DFT results

With DFT-r2SCAN, we obtain for InSn5 in P-1 an average volume of indium atoms by Bader partitioning of 25.4 Å^3 and an average volume of tin atoms by Bader partitioning of 27.7 Å^3.
With DFT-r2SCAN, we obtain for Au2CuLa in C2/c an average volume of lanthanum atoms by Bader partitioning of 21.3 Å^3, an average volume of copper atoms by Bader partitioning of 14.7 Å^3 and an average volume of gold atoms by Bader partitioning of 23.6 Å^3.
Calculations on InPt6Ba2Ge in C2/m with DFT-r2SCAN yield an average volume of barium atoms by Bader partitioning of 26.1 Å^3, an average volume of platinum atoms by Bader partitioning of 23.9 Å^3, an average volume of indium atoms by Bader partitioning of 19.3 Å^3 and an average volume of germanium atoms by Bader partitioning of 15.0 Å^3.
Calculations on CuN2H6Br in C2/c with r2SCAN+rVV10 yield an average volume of copper atoms by Bader partitioning of 16.4 Å^3, an average volume of nitrogen atoms by Bader partitioning of 15.7 Å^3, an average volume of hydrogen atoms by Bader partitioning of 3.5 Å^3 and an average volume of bromine atoms by Bader partitioning of 39.3 Å^3.